Simulation summary

Within r²SCAN+U shifted to the HSE06 gap, CaFeGe2O6 [C2/c] is found to have a calculated onset energy in excess of the band gap Eg of 1.70 eV, a direct-transition absorption onset at α = 10 × 10⁴ cm⁻¹ of 5.08 eV, a direct contribution to the absorption coefficient at 589 nm of 0.00 per μm and a theoretical maximum power conversion efficiency of a 0.5 μm thick solar cell from direct absorption of 2.8 %.
Within DFT (r2SCAN), Fr₂RbIrF₆ [Fm-3m] is found to have a volume per atom of 21 A^3/atom.
Within DFT (r2SCAN), Cu₅Au₄Zn₂ [P2/m] is found to have a R(450 nm) of 54 %, a R(550 nm) of 61 %, a R(633 nm) of 75 % and a R(650 nm) of 77 %.
Within r²SCAN+U, Ba₄FePu₃O₁₂ [P-1] is found to have a DOS effective mass md* of the conduction band of 8.9 m_0, an electron effective density of states (Nc) at 300 K of 6.7e+20 per cm³, a splitting between the lowest CB and the next like-spin CB of 0.00 eV, an exchange splitting between the conduction band minima of the two spin channels of 0.70 eV, an effective hole mass of 8.1 m_0 and a DOS effective mass m*_DOS (holes) of 5.2 m_0.
Ti8Co2PdSb4 [I-42m] was studied in DFT (r2SCAN), where its EFG Vzz (Sb) equals 7.92 ×10²¹ V/m², its Sb quadrupolar asymmetry parameter ηQ equals 0.34, its unsigned quadrupole coupling constant (QCC) of Sb equals 104 MHz and its highest NQR transition frequency for Sb equals 30.5 MHz.
CrP₄O₁₂ [C2/c] was studied in r²SCAN+U, where its E_VBM − E_VBM(opposite spin) equals 0.26 eV and its opposite-spin conduction band edge above the CBM equals 2.91 eV.
La2C3 [I-43d] was studied in DFT (r2SCAN), where its per-atom electron population of the occupied La(5d) states equals 1.9, its La 5d-band center vs. EF (occupied states) equals -2.85 eV, its per-atom electron population of the occupied La(4f) states equals 0.2, its La 4f-band center vs. EF (occupied states) equals -2.40 eV, its per-atom electron population of the occupied C(2p) states equals 3.0 and its C 2p-band center vs. EF (occupied states) equals -4.55 eV.
Cs2GeTe4 [Pnma] was studied in r²SCAN+rVV10, where its formation energy per atom equals -0.7 eV atom⁻¹.
La₅Ga₂Te [I4/mcm] was studied in DFT (r2SCAN), where its Fermi-level DOS projected onto La 5d orbitals (per eV per La atom) equals 1.08, its Fermi-level DOS projected onto La 4f orbitals (per eV per La atom) equals 0.11, its Fermi-level DOS projected onto Ga 4s orbitals (per eV per Ga atom) equals 0.020, its Fermi-level DOS projected onto Ga 4p orbitals (per eV per Ga atom) equals 0.28, its Fermi-level DOS projected onto Te 5s orbitals (per eV per Te atom) equals 0.012 and its Fermi-level DOS projected onto Te 5p orbitals (per eV per Te atom) equals 0.078.
V₅WMo₂ [Pbam] was studied in DFT (r2SCAN), where its Fermi-level DOS projected onto V 3d orbitals (per eV per V atom) equals 0.85, its Fermi-level DOS projected onto W 5d orbitals (per eV per W atom) equals 0.36 and its Fermi-level DOS projected onto Mo 4d orbitals (per eV per Mo atom) equals 0.39.
Na₂CdAcF₈ [Pmmm] was studied in DFT (r2SCAN), where its local magnetic moment on Cd equals 0.05 μ_B.
Within r²SCAN+rVV10, AgTaNbS4 [P3m1] is found to have a mean Bader charge on silver atoms of 0.42 e, a mean Bader charge on tantalum atoms of 1.78 e, a mean Bader charge on niobium atoms of 1.61 e and a mean Bader charge on sulfur atoms of -0.95 e.